First-principles data

When Sn4STe3 in R-3m (cell parameters taken from Pb4STe3) is calculated with r²SCAN, the mean distance to the nearest neighbour is 3.172 Å and the mean distance from the Sn site to its 6 nearest neighbours is 3.198 Å.